Simulation summary

crystal; system; theory; remark; result
CH3CH2OH* dissociating to CH2CH2OH* + H* on Rh(111) at 2.5 Me-amd/nm²; 1.57 nm² cell, Me-amd: N,N'-dimethylacetamidinate; harmonic transition-state theory on rev-vdW-DF2; this method missed its lab check on clean surfaces' barriers; "log10 of the forward rate constant in s⁻¹ at 200 °C 4.5; log10 of the forward rate constant in s⁻¹ at 300 °C 5.8; log10 of the forward rate constant in s⁻¹ at 400 °C 6.8; log10 of the reverse reaction rate per site in s⁻¹ at unit coverages and 300 °C 8.1"
Ir(CH2CHCH2)3* → Ir(CH2CHCH2)2(CH2CCH2)* + H* on Ir(211) precovered with 7.7 O/nm²; 1.82 nm² cell; harmonic transition-state theory on optB88-vdW//rev-vdW-DF2; "the same calculation in rev-vdW-DF2 missed its lab check on clean surfaces' barriers; may be too fast, as any rise to the separated fragments isn't counted"; "log10 of the forward rate constant in s⁻¹ at 200 °C -3.9; log10 of the forward rate constant in s⁻¹ at 300 °C -1.2; log10 of the forward rate constant in s⁻¹ at 400 °C 0.7; log10 of the probability of reaction per impinging gas molecule at 300 °C, provided the layer does not block it -0.6"